Compound, System, Method, Remark, "Shortest adsorbate–surface Ru–H distance (Ru of the adsorbate, H of the surface) [Å]", Precursor Ru height above the top non-hydrogen atom of the undisturbed layer [Å], Adsorbate net charge from Bader analysis [e]
a-SiO2 in the dried state (surface concentration of free OH: 1.4/nm²) with Si sites that are strained and exposed, "bis(ethylcyclopentadienyl)ruthenium adsorbed on a full inhibitor layer of (dimethylamino)trimethylsilane (bound by SiMe3(NMe2) → SiC3H9* + C2H6N*; 0.7 per nm²), slab cell with a surface area of 1.45 nm²", r²SCAN+rVV10, one patch of a glass that a learned potential made; the slab has a lower form, 2.59, -0.5, 0.06